Simulation summary

| crystal | space group | functional | remark | average electron effective mass [m₀] |
|---|---|---|---|---|
| Be2Cd2Se3S | Cm | HSE06 hybrid DFT | - | 0.20 |
| ZrSn2S3Se3 | P3m1 | r2SCAN+D3(BJ)-ATM | - | 0.54 |
| MgCdZn2O4 (magnesium cadmium zinc oxide) | Cmmm | N12 | - | 0.21 |
| MgAgGaTe3 (magnesium silver gallium telluride) | Cm | HSE03 | - | 0.13 |
| Pb3MgS4 | R-3m | BEEF-vdW | - | 0.30 |
| Ba2Ag2S2Se | C2/m | N12 | - | 0.27 |
| Rb6Te2SeS | P3 | r2SCAN meta-GGA | doubtful | 0.49 |
| Li2NaInI4 (lithium sodium indium iodide) | P2/m | DFT (PBEsol) | - | 0.36 |
| KCaSb (potassium calcium antimonide) | P4/nmm | rVV10 | doubtful | 0.23 |
| GeSc4STe6 | P-3m1 | HSE06 hybrid DFT | - | 0.71 |
| half-Heusler HfRhBi | - | N12 | - | 0.14 |
| Ga4Te5Se | P1 | r2SCAN meta-GGA | - | 0.28 |
| Sr2Zn2OSe2F2 | I4/mmm | DFT-LDA | - | 0.34 |
| HfS2Br2 | P-1 | r2SCAN+D3(BJ) | doubtful | 2.43 |
| ordered Al0.25Ga0.75Se | C2 | DFT-LDA | - | 0.19 |
| AgCN | P6mm | r2SCAN meta-GGA | - | 0.45 |
| Cd2ZnSeTe2 | P3m1 | r2SCAN meta-GGA | - | 0.10 |
| Li2TlAsI6 | R-3 | optB88-vdW | - | 0.56 |
| Ba2PdH4 (barium palladium hydride) | I4/mmm | DFT (PBEsol) | - | 0.57 |
| SrPbSe2 | R-3m | DFT-LDA | - | 0.20 |
| Pb3HgS2Te2 | P3m1 | HSE06 hybrid DFT | - | 0.18 |
| Mg5CdTe2SSe3 | Pmm2 | r2SCAN meta-GGA | - | 0.27 |
| Li2YInSeS3 | Pm | AM05 | - | 0.42 |
| Cd6S5Se | Pmm2 | r2SCAN+D4 | - | 0.14 |